1. amine-functionalized monoclinic HfO2(001) bearing 3.8 bridging NH2 and 3.8 bridging OH groups per square nanometer, surface Hf atom (bonded to 5 O and N, and to Cl of the adsorbate; 1.2 Å below the adsorbate-free surface's top heavy atom) beside reacted HCl (split into Cl (on Hf) and H (on O)), surface concentration Γ = 0.95 nm⁻²: PBEsol ΔSCF on r²SCAN+rVV10 geometries (remark: its lab check passed, but had no case like this; the surface is metastable, as it has a lower form; other products may be lower; less sure for a transition metal in a compound) ΔE_B(Hf 4f7/2) relative to the substrate line 0.17 eV